First-principles data

Task: estimate the r²SCAN result for Ni2Rh9Pt in P4/mmm.
Answer: average volume of nickel atoms by Bader partitioning 10.4 Å3, average volume of rhodium atoms by Bader partitioning 13.9 Å3 and average volume of platinum atoms by Bader partitioning 15.6 Å3

Task: estimate the r2SCAN+rVV10 result for Ni1 Se3 Sn1 Ti1 in P2$_1$/m.
Answer: average volume of nickel atoms by Bader partitioning 12.1 Å3, average volume of titanium atoms by Bader partitioning 9.8 Å3, average volume of tin atoms by Bader partitioning 24.0 Å3 and average volume of selenium atoms by Bader partitioning 26.5 Å3

Task: estimate the r2SCAN+rVV10 result for Br4 Cs2 O2 U1 in P2$_1$/c.
Answer: average volume of cesium atoms by Bader partitioning 37.7 Å3, average volume of uranium atoms by Bader partitioning 16.8 Å3, average volume of oxygen atoms by Bader partitioning 18.0 Å3 and average volume of bromine atoms by Bader partitioning 40.5 Å3

Task: estimate the r2SCAN+rVV10 result for Ag2HgI4 in P-42m.
Answer: average volume of silver atoms by Bader partitioning 25.3 Å3, average volume of mercury atoms by Bader partitioning 28.2 Å3 and average volume of iodine atoms by Bader partitioning 44.4 Å3

Task: estimate the r²SCAN result for Al4 Au1 Y5 in P4/mmm.
Answer: average volume of yttrium atoms by Bader partitioning 17.3 Å3, average volume of gold atoms by Bader partitioning 31.0 Å3 and average volume of aluminum atoms by Bader partitioning 29.2 Å3

Task: estimate the r²SCAN result for Al2 Rh4 Sc1 Zn1 in P4/mmm.
Answer: average volume of scandium atoms by Bader partitioning 9.0 Å3, average volume of rhodium atoms by Bader partitioning 19.9 Å3, average volume of zinc atoms by Bader partitioning 10.6 Å3 and average volume of aluminum atoms by Bader partitioning 6.2 Å3

Q: What does r²SCAN give for Pd3Sn2Se2 in R-3m?
A: The average volume of palladium atoms by Bader partitioning is 17.9 Å3, the average volume of tin atoms by Bader partitioning is 21.4 Å3 and the average volume of selenium atoms by Bader partitioning is 23.1 Å3.

Task: estimate the r²SCAN result for Mn1 P1 V1 in Pnma.
Answer: average volume of vanadium atoms by Bader partitioning 9.8 Å3, average volume of manganese atoms by Bader partitioning 10.3 Å3 and average volume of phosphorus atoms by Bader partitioning 15.8 Å3